1. wurtzite GaN, complex formed by a phosphorus atom occupying a nitrogen lattice site and a boron atom occupying a gallium lattice site, charge +1, spin 1/2, about Cs symmetry, nucleus: Ga with 4 N at 1.95 to 2.09 Å, 3.1 Å from the atom with the most spin: HSE06 (remark: this charge is never the stable one; the isotropic part lacks core polarization) principal value of A(⁶⁹Ga) closest to zero -23.5 MHz, ⁶⁹Ga principal hyperfine coupling constant (second largest in magnitude) -28.6 MHz, ⁶⁹Ga principal hyperfine coupling constant (largest in magnitude) -29.2 MHz